Computed values

portlandite (CaH2O2) (under biaxial strain of +4.5% in the (0001) plane) was studied in r2SCAN+D4, where its energy difference ΔE with respect to the unstrained lattice equals 16.29 meV/atom and its direction-averaged in-plane stress σ_ip (positive for tension) equals 5.571 GPa.
Measurements on unstrained TiO2 (brookite, Pbca) find a band gap of 3.0 eV. brookite TiO2 (+1.6% (010) biaxial strain, out-of-plane dimension fixed) was studied in PBE0, where its calculated E_g (direct) equals 4.587 eV.
Within SevenNet-0 (machine-learned potential), ordered In0.25Sc0.375Al0.375N in No. 8 is found to have a lowest Γ-point phonon frequency excluding acoustic modes (imaginary reported as negative) of 83.84 1/cm.
GeSi2 in No. 164 (under biaxial strain of +3.6% in the (0001) plane) was studied in GFN1-xTB (tight binding), where its calculated band-gap energy equals 0.4 eV.
Within HSE06@PBE, ordered Sn0.5Ge1.5SiN4 in No. 5 is found to have a calculated E_g (direct) of 3.476 eV.
InGaNSb in No. 160 (under biaxial strain of +0.8% in the (0001) plane) was studied in MACE-MPA-0 (machine-learned potential), where its average volume per atom equals 22 Å^3/atom.
ordered LiGa0.5Al0.5O2 in No. 12 was studied in GGA-PBEsol, where its CBM effective mass equals 0.47 m0.
MgSnO2 in P4/nmm was studied in r2SCAN+rVV10, where its calculated band-gap energy equals 1.8 eV.
Within r²SCAN, intermetallic Co2PdNi2 in No. 166 (5 GPa) is found to have an average volume per atom of 11 Å^3/atom.
Within SevenNet-l3i5+D3(BJ) (machine-learned potential), trigonal Te in P3121 (+1.5% biaxial strain in the (0001) plane) is found to have an energy difference ΔE with respect to the unstrained lattice of 0.764 meV/atom and a direction-averaged in-plane stress σ_ip (positive for tension) of 0.243 GPa.
Within GGA-PBEsol, sodium silver aluminum sulfide (NaAgAl2S4) in No. 12 (1 GPa) (remark: doubtful) is found to have a harmonic average of the effective mass of holes over crystal directions of 0.640 m0.
Within GGA-PBEsol, ScBN2 in No. 160 (remark: without LO-TO splitting) is found to have a highest Γ-point phonon frequency of 978 1/cm.